PET-OMat-S (machine-learned potential) run on Cd2MgTe6Zn3 (Pmm2), neutral zinc vacancy (site 2 of 3), supercell size: 24 atoms, reference: pure elements finished: formation energy E_f = 2.27 eV
r2SCAN run on Bi2Pd (Pa-3), neutral bismuth vacancy, 24-atom simulation cell, Bi-rich chemical potentials finished: formation energy E_f = 1.53 eV
LDA run on Co5Se8 (I-4m2), neutral oxygen in an interstitial position, 26-atom simulation cell, Co-rich chemical potentials (remark: doubtful: it includes the strain energy of another functional's geometry) finished: formation energy E_f = -0.53 eV
PBEsol run on Cr3N4Nb4W (Amm2), neutral niobium vacancy (site 2 of 3), supercell size: 24 atoms, reference: pure elements finished: formation energy E_f = 3.32 eV
r2SCAN run on monoclinic BaCO3 (P21/m), neutral carbon vacancy, supercell size: 40 atoms, reference: pure elements finished: formation energy E_f = 6.89 eV
HSE06 run on Li2MgRuO4 (P2/m), neutral Ru vacancy, 32-atom cell, from the pure elements (remark: doubtful: it includes the strain energy of another functional's geometry) finished: formation energy E_f = 5.32 eV
PET-MAD-S 1.6 (machine-learned potential) run on Mg5Pt4Zn4 (P-1), neutral platinum vacancy, supercell size: 26 atoms, reference: pure elements finished: formation energy E_f = 2.01 eV
r2SCAN run on PdSb5Ti10 (C2), neutral antimony vacancy (next to 10 Ti), supercell size: 32 atoms, reference: pure elements finished: formation energy E_f = 4.28 eV
PBEsol run on Cr2GaSe4 (Fd-3m), neutral selenium interstitial, supercell size: 28 atoms, reference: pure elements finished: formation energy E_f = 1.89 eV
PBEsol run on CaPbSe4Sr2 (P2/m), neutral calcium-on-lead antisite, supercell size: 32 atoms, reference: pure elements finished: formation energy E_f = -3.07 eV
r2SCAN+rVV10 run on MnPd6Al (P4/mmm), neutral Pd vacancy (next to 4 Mn and 8 Pd), 32-atom cell, from the pure elements (remark: doubtful: it includes the strain energy of another functional's geometry) finished: formation energy E_f = 1.88 eV
LDA run on Al4AsIn2N5 (P3m1), neutral indium vacancy (site 1 of 2), supercell size: 48 atoms, reference: pure elements (remark: doubtful: it includes the strain energy of another functional's geometry) finished: formation energy E_f = 3.81 eV
SevenNet-l3i5 (machine-learned potential) run on CaMg11Pd (C2/m), neutral magnesium vacancy (next to 1 Ca, 12 Mg and 1 Pd), supercell size: 52 atoms, reference: pure elements finished: formation energy E_f = 0.65 eV
PET-OMat-S (machine-learned potential) run on AlIn2PSb2 (P3m1), neutral indium-on-aluminum antisite (next to 4 Sb), supercell size: 48 atoms, reference: pure elements finished: formation energy E_f = 0.15 eV
PET-OMAD-S (machine-learned potential) run on ordered Hf2In0.5Ga0.5 (P4/mcc), neutral indium vacancy, supercell size: 24 atoms, reference: pure elements finished: formation energy E_f = 1.58 eV
PBEsol run on Li2YBiTe4 (P2/m), neutral Te interstitial, 32-atom cell, from the pure elements finished: formation energy E_f = 1.79 eV
MS1 run on Ba3SrTa2O9 (P63/m), neutral Ta vacancy, 30-atom cell, from the pure elements (remark: doubtful: it includes the strain energy of another functional's geometry) finished: formation energy E_f = 16.38 eV
HSE06 run on La6YS8 (I4/mmm), neutral S vacancy (6-fold site), 30-atom cell, from the pure elements (remark: doubtful: it includes the strain energy of another functional's geometry) finished: formation energy E_f = 4.87 eV
PBEsol run on TiMoSn (I4/mmm), neutral Sn vacancy, 30-atom cell, from the pure elements finished: formation energy E_f = 1.87 eV
HSE06 run on Pd2VZn (P4/mmm), neutral palladium-on-zinc antisite, supercell size: 32 atoms, reference: pure elements (remark: doubtful: it includes the strain energy of another functional's geometry) finished: formation energy E_f = 0.56 eV
HSE06 run on CaNi2O8P2 (R-3), neutral oxygen vacancy (1-fold site), supercell size: 52 atoms, reference: pure elements (remark: doubtful: it includes the strain energy of another functional's geometry) finished: formation energy E_f = 4.16 eV
SevenNet-l3i5 (machine-learned potential) run on AlBeGaSe4 (I-4), neutral aluminum vacancy, supercell size: 56 atoms, reference: pure elements finished: formation energy E_f = 4.16 eV
HSE06 run on CuGaO8Sn3 (Cm), neutral tin vacancy (site 2 of 2), supercell size: 26 atoms, reference: pure elements (remark: doubtful: it includes the strain energy of another functional's geometry) finished: formation energy E_f = 7.97 eV
LDA run on Mo2S6W (Cm), neutral sulfur-on-molybdenum antisite, supercell size: 36 atoms, reference: pure elements (remark: doubtful: it includes the strain energy of another functional's geometry) finished: formation energy E_f = 5.72 eV